Calculated properties

According to DFT (PBEsol), a Sc dopant on a Mo site (Sc_Mo) in scheelite-type SrMoO4 (1 in 4) (remark: doubtful: it relaxed to a cell whose proportions differ from the given one's by over 8%) has a calculated maximum bandgap in the neighbourhood of the Fermi energy of 2.952 eV and a calculated HOMO-LUMO gap of 0.104 eV.